AlCoIr2 (space group P3m1, trigonal)
functional: MACE-MPA-0 (machine-learned potential)
single-crystal elastic constant C44: 87.20 GPa
VRH Poisson's ratio: 0.305
polycrystalline longitudinal sound velocity: 4.924 km s⁻¹
aggregate shear-wave velocity VS: 2.610 km s⁻¹
elastic Debye temperature θD: 364.4 K

TaRhAl2 (space group P4/mmm)
functional: PET-MAD-S 1.6 (machine-learned potential)
single-crystal elastic constant C44: 124.2 GPa
VRH Poisson's ratio: 0.286
polycrystalline longitudinal sound velocity: 5.583 km s⁻¹
aggregate shear-wave velocity VS: 3.056 km s⁻¹
elastic Debye temperature θD: 412.7 K

TiTa3W2N6 (space group P3m1)
functional: SevenNet-l3i5 (machine-learned potential)
single-crystal elastic constant C44: 94.31 GPa
VRH Poisson's ratio: 0.283

ZnBaO2 (space group P3121, trigonal)
functional: PET-OMat-S+D3(BJ) (machine-learned potential)
single-crystal elastic constant C44: 34.86 GPa
VRH Poisson's ratio: 0.349
polycrystalline longitudinal sound velocity: 4.721 km s⁻¹
aggregate shear-wave velocity VS: 2.273 km s⁻¹
elastic Debye temperature θD: 294.8 K

In2Zn2YLa (space group P-3m1, trigonal)
functional: PET-MAD-S 1.6 (machine-learned potential)
single-crystal elastic constant C44: 45.72 GPa
VRH Poisson's ratio: 0.229
polycrystalline longitudinal sound velocity: 4.262 km s⁻¹
aggregate shear-wave velocity VS: 2.528 km s⁻¹
elastic Debye temperature θD: 288.9 K

InGaAsSb (space group P3m1)
functional: SevenNet-l3i5 (machine-learned potential)
single-crystal elastic constant C44: 17.65 GPa
VRH Poisson's ratio: 0.300
polycrystalline longitudinal sound velocity: 3.571 km s⁻¹
aggregate shear-wave velocity VS: 1.908 km s⁻¹
elastic Debye temperature θD: 205.0 K

SrFeO6I (space group P312)
functional: PET-OMat-S (machine-learned potential)
remark: not the ground state
single-crystal elastic constant C44: 37.79 GPa
VRH Poisson's ratio: 0.292
polycrystalline longitudinal sound velocity: 5.538 km s⁻¹
aggregate shear-wave velocity VS: 3.003 km s⁻¹
elastic Debye temperature θD: 410.4 K

AuNiPt4 (space group P4/mmm, tetragonal)
functional: PET-OMat-S (machine-learned potential)
single-crystal elastic constant C44: 63.10 GPa
VRH Poisson's ratio: 0.383
polycrystalline longitudinal sound velocity: 3.859 km s⁻¹
aggregate shear-wave velocity VS: 1.680 km s⁻¹
elastic Debye temperature θD: 228.1 K